Calculated properties

cod adsorbed on Rh(211), cod: 1,5-cyclooctadiene | RPBE//rev-vdW-DF2 (remark: the same calculation in rev-vdW-DF2 missed its lab check on binding energies) | harmonic-oscillator adsorption free energy at 10 Pa, 200 °C: 0.42 eV | harmonic-oscillator adsorption free energy at 10 Pa, 300 °C: 0.71 eV | harmonic-oscillator adsorption free energy at 10 Pa, 400 °C: 0.99 eV
Σ51 (551)[1-10] symmetric tilt grain boundary in rock-salt ZrN | r²SCAN (remark: not checked against measurements) | ideal work of separation referenced to relaxed pristine surfaces: 3.39 J m⁻² | single-crystal cleavage work parallel to the boundary planes: 5.36 J m⁻²
BaGe3 (space group #194), DFT-r2SCAN optimised crystal structure | r²SCAN with spin–orbit coupling | specific Sharvin conductance, (0001) plane: 0.673 ×10¹⁵ S/m² | specific Sharvin conductance, (10-10) plane: 0.182 ×10¹⁵ S/m² | specific Sharvin conductance, (11-20) plane: 0.188 ×10¹⁵ S/m² | specific Sharvin conductance, (10-11) plane: 0.553 ×10¹⁵ S/m²
periclase (magnesium oxide), Ti_{Mg} center, [defect] = 1×10²⁰ cm⁻³, q = +2, ignoring scattering from mobile carriers | r²SCAN + T-matrix and Boltzmann transport (remark: this method missed its lab check on dopants that give free carriers; the defect's scattering is probably a little low) | lattice thermal conductivity reduction at 300 K: 17 % | thermal resistivity increment ΔW (300 K): 3.9 m K/kW
solid Ce(C5HMe4)3 (C5HMe4 has SMILES Cc1c(C)c(C)[cH-]c1C), R-3 molecular crystal with 2 formula units in the primitive unit cell | rev-vdW-DF2 | mean Ce–C bond distance: 2.838 Å | shortest non-bonded C...H distance between molecules: 2.67 Å | shortest intermolecular H···H distance: 2.21 Å | shortest intermolecular C···C distance: 3.59 Å
an O vacancy with added H and F near the interface of amorphous HfO2 on amorphous InGa3Zn2O8, 0.7 Å into the amorphous InGa3Zn2O8 from interface 1 | r²SCAN (remark: one site in one model; one charge is only metastable; the glass itself may hold the carrier; the passivant doesn't stay bonded at the defect; the same calculation in HSE06 missed its lab check) | E(+2/0) − E_V, with E_V of amorphous InGa3Zn2O8: 2.21 eV
CoCp(CO)2 adsorbed on β-Si3N4(0001) with 6.0 OH and 6.0 NH per nm², coverage 0.67 per nm², intact | RPBE-D3//r²SCAN+rVV10 (remark: not checked against measurements; the surface is metastable, as it has a lower form) | E_ad (negative values indicate attraction to the surface): -0.59 eV
gas-phase electron-impact dissociative ionization Mg(SiH3)Cl + e⁻ → SiH3⁺ + MgCl + 2e⁻ | B2GP-PLYP-D3(BJ)//ωB97X-D3(BJ) (remark: not checked against measurements) | E_th (thermochemical, 0 K): 10.48 eV
breakdown of Si(CH3)(OH) already adsorbed on molybdenum (110) into SiCH3* and OH* | harmonic transition-state theory on RPBE//rev-vdW-DF2 | log10 of the forward rate coefficient in s⁻¹ at 200 °C: 11.1 | log10 of the forward rate coefficient in s⁻¹ at 300 °C: 11.5 | log10 of the forward rate coefficient in s⁻¹ at 400 °C: 11.7 | log₁₀(k_−1/s⁻¹), reverse step, per site with θ = 1 for each reacting adsorbate, T = 300 °C: 4.6
[VOF2(OH)(H2O)2](aq) + HF(aq) = [VOF3(H2O)2](aq) + H2O | r²SCAN-D4/SMD//B3LYP-D4 with no outer waters (remark: not checked against measurements, and ωB97M-V/SMD's mean absolute error on binding constants is 8.1 log units) | decimal logarithm of the equilibrium constant K at 25 °C: 4.5
OsAl (space group #221), Cl_{Os} center | r²SCAN + defect scattering theory (remark: not checked against measurements; spin-orbit coupling would change it) | residual resistivity per atomic percent in the dilute limit: 12.0 μΩ cm per at.%
HBr adsorbed on bare Si0.5Ge0.5(100), with buckled dimers (p(2×2)), coverage 0.82 per nm², intact | r²SCAN+rVV10 (remark: this method missed its lab check; one random arrangement of the alloy; at best metastable, as a reacted form is lower in r2SCAN+rVV10) | E_ad (negative values indicate attraction to the surface): -0.38 eV